First-principles data

gaseous Se(tBu)Cl; PBE0-D3(BJ); Se-C internuclear separation (center-ligand) 1.979 angstrom; Se-Cl internuclear separation (center-ligand) 2.164 angstrom; IAO atomic charge at the Se center 0.21 e; q_Bader(Se), central atom 0.34 e
gaseous SeMe(SMe), name: (methanethiolato)(methyl)selenium; ωB97X-D3(BJ); centre-to-ligand Se–C distance 1.944 angstrom; r(Se-S) 2.166 angstrom; C-Se-S bond angle 100 degrees